HSE06 run on (Sr, Ta) co-doped monoclinic Hf₀.₅Zr₀.₅O₂ (P21/c) with 6.25% Sr and 12.5% Ta on the cation sites, fully relaxed Hf₁₃Zr₁₃Ta₄Sr₂O₆₄ supercell, one special quasi-random structure (remark: not checked against measurements) finished: short lattice constant of the pseudocubic cell = 5.159 Å, intermediate axis length of the pseudocubic unit cell = 5.198 Å, longest pseudocubic lattice parameter = 5.325 Å
r2SCAN run on (Sc, V)-codoped t-HfO₂ (P42/nmc) with dopants on 6.25% and 6.25% of cation sites, respectively, fully relaxed Hf₂₈Sc₂V₂O₆₄ supercell, one special quasi-random structure (remark: not checked against measurements; the tetragonal cell is distorted, and is tetragonal only on average) finished: short lattice constant of the pseudocubic cell = 5.054 Å, intermediate axis length of the pseudocubic unit cell = 5.064 Å, longest pseudocubic lattice parameter = 5.204 Å
PBEsol run on (Al, V)-codoped t-HfO₂ (P42/nmc) with dopants on 9.38% and 9.38% of cation sites, respectively, fully relaxed Hf₂₆Al₃V₃O₆₄ supercell, one special quasi-random structure (remark: not checked against measurements; the tetragonal cell is distorted, and is tetragonal only on average) finished: short lattice constant of the pseudocubic cell = 4.999 Å, intermediate axis length of the pseudocubic unit cell = 5.024 Å, longest pseudocubic lattice parameter = 5.238 Å
PBEsol run on antipolar orthorhombic (Pbca) Hf0.5Zr0.5O2, clamped to the polar phase's (101) plane at 0% biaxial strain, in its own lowest orientation, one quasi-random Hf16Zr16O64 cell (remark: not checked against measurements) finished: short lattice constant of the pseudocubic cell = 5.034 Å, intermediate axis length of the pseudocubic unit cell = 5.055 Å, longest pseudocubic lattice parameter = 5.227 Å
r2SCAN run on monoclinic (P21/c) ZrO2 with La on 3.12% of the cation sites and V on 3.12% of the cation sites, stress-free, one quasi-random Zr30LaVO64 cell (remark: not checked against measurements) finished: short lattice constant of the pseudocubic cell = 5.173 Å, intermediate axis length of the pseudocubic unit cell = 5.200 Å, longest pseudocubic lattice parameter = 5.387 Å
r2SCAN run on Gd-doped polar orthorhombic HfO₂ (Pca2₁) with Gd on 6.25% of cation sites and charge-compensating vacancies on 1.56% of O sites, lattice-matched to the polar phase's (001) plane under 0% biaxial strain, own minimum-energy orientation, cation disorder from a single Hf₃₀Gd₂O₆₃ SQS (remark: not checked against measurements) finished: short lattice constant of the pseudocubic cell = 5.049 Å, intermediate axis length of the pseudocubic unit cell = 5.092 Å, longest pseudocubic lattice parameter = 5.267 Å
r2SCAN+rVV10 run on Y-doped polar orthorhombic HfO₂ (Pca2₁) with Y on 12.5% of cation sites and charge-compensating vacancies on 3.12% of O sites, lattice-matched to the polar phase's (001) plane under 0% biaxial strain, own minimum-energy orientation, cation disorder from a single Hf₂₈Y₄O₆₂ SQS (remark: not checked against measurements) finished: short lattice constant of the pseudocubic cell = 5.057 Å, intermediate axis length of the pseudocubic unit cell = 5.110 Å, longest pseudocubic lattice parameter = 5.244 Å
r2SCAN run on antipolar orthorhombic (Pbca) Hf0.5Zr0.5O2 with Y on 6.25% of the cation sites and Ta on 6.25% of the cation sites, clamped to the polar phase's (001) plane at 0% biaxial strain, in its own lowest orientation, one quasi-random Hf14Zr14Y2Ta2O64 cell (remark: not checked against measurements) finished: short lattice constant of the pseudocubic cell = 5.038 Å, intermediate axis length of the pseudocubic unit cell = 5.061 Å, longest pseudocubic lattice parameter = 5.273 Å